{"formula": "bare GaN(10-10) surface", "case": "C atom (bonded to 3 H and N; one of 2 alike) of intact adsorbed SiMe3(NMe2), surface coverage 1.01 nm⁻²", "xc": "r2SCAN ΔSCF on r2SCAN+rVV10 geometries", "remark": "its lab check passed, but had no case like this; at best metastable, as a reacted form is lower", "C 1s BE (vs. E_vac of the adsorbate-free surface, one-point calibration to experiment) [eV]": 290.96}
{"formula": "bare Ir(111)", "case": "C atom (in C5H5Mg; bonded to H, 2 C and Mg; one of 5 alike) of reacted MgCp2 (split into C5H5Mg (on Ir) and C5H5 (on Ir)), coverage 0.98 per nm²", "xc": "RPBE ΔSCF on r2SCAN+rVV10 geometries", "remark": "its lab check passed, but had no case like this; other products may be lower; a charge-transfer final state, so the main line may lie higher", "C 1s binding energy (referenced to the Fermi level, calibrated to one measured line) [eV]": 284.09}
{"formula": "α-cristobalite SiO2(101) surface with 4.9 single silanol groups per nm²", "case": "C atom (in C2H7NOSb; bonded to 3 H and N; C-N 1.46 Å) of the adsorbed product of the step O-Sb(NMe2)2* + H2O → O-Sb(NMe2)(OH)* + HNMe2 (earlier: Sb(NMe2)3 binds at O-H and loses NMe2 as HNMe2), surface coverage 0.61 nm⁻²", "xc": "r2SCAN ΔSCF on r2SCAN+rVV10 geometries", "remark": "its lab check passed, but had no case like this; the product may have lower forms; less sure, as electrons probably drifted into a level that the hole pulls down", "C 1s BE (vs. E_vac of the adsorbate-free surface, one-point calibration to experiment) [eV]": 291.44}
{"formula": "hydroxylated (-111) surface of monoclinic ZrO2 with 4.5 bridging OH groups per nm²", "case": "C atom (in C9H17N2O3Zr; bonded to 3 H and N; one of 3 alike) of the adsorbed product of the step O-Zr(C5H5)(NMe2)2* + O3 → O-Zr(C5H5)(NMe2)(NMeCH2-OOOH)* (earlier: ZrCp(NMe2)3 binds at O-H and loses NMe2 as HNMe2), surface coverage 0.75 nm⁻²", "xc": "PBEsol ΔSCF on r2SCAN+rVV10 geometries", "remark": "its lab check passed, but had no case like this; the product may have lower forms", "C 1s BE (vs. E_vac of the adsorbate-free surface, one-point calibration to experiment) [eV]": 289.90}
{"formula": "clean W(110)", "case": "C atom (bonded to H and 2 C, and to W of the surface; one of 2 alike) of intact adsorbed (benzene)(1,3-cyclohexadiene)ruthenium, surface coverage 0.88 nm⁻²", "xc": "r2SCAN ΔSCF on r2SCAN+rVV10 geometries", "remark": "its lab check passed, but had no case like this; partly dissociated, with a bond stretched by over 18%", "C 1s binding energy (referenced to the Fermi level, calibrated to one measured line) [eV]": 283.64}
{"formula": "β-Si3N4(0001) with 6.0 NH2 and 6.0 NH per nm²", "case": "C atom (in C2H7NSi; bonded to 3 H and N; one of 2 alike) of the adsorbed product of the step N-SiH(NMe2)2* + H → N-SiH(NMe2)* + HNMe2 (earlier: SiH(NMe2)3 binds at N-H and loses NMe2 as HNMe2), coverage 0.67 per nm²", "xc": "HSE06 ΔSCF on r2SCAN+rVV10 geometries", "remark": "its lab check passed, but had no case like this; the product may have lower forms", "C 1s BE (vs. E_vac of the adsorbate-free surface, one-point calibration to experiment) [eV]": 290.08}
{"formula": "hydroxyl-covered (0001) face of alpha-Al2O3 bearing 15.3 bridged OH groups per square nanometre", "case": "C atom (in a molecule with no bond to the surface; bonded to O and 2 C; one of 6 alike) of intact adsorbed Ir(acac)3, surface coverage 0.73 nm⁻²", "xc": "PBEsol ΔSCF on r2SCAN+rVV10 geometries", "remark": "its lab check passed, but had no case like this", "C 1s BE (vs. E_vac of the adsorbate-free surface, one-point calibration to experiment) [eV]": 290.96}
{"formula": "hydroxylated wurtzite ZnO(0001) (5.6 bridging OH/nm²)", "case": "C atom (in C2H5; bonded to 2 H and C, and to Zn of the surface) of reacted GaEt3 (split into C4H10Ga (on O) and C2H5 (on Zn)), surface coverage 0.92 nm⁻²", "xc": "HSE06 ΔSCF on r2SCAN+rVV10 geometries", "remark": "its lab check passed, but had no case like this; the slab has an unscreened polarization field; the slab's own field lowers the top's lines by roughly 0.2 eV against the substrate's; other products may be lower", "C 1s BE (vs. E_vac of the adsorbate-free surface, one-point calibration to experiment) [eV]": 286.17}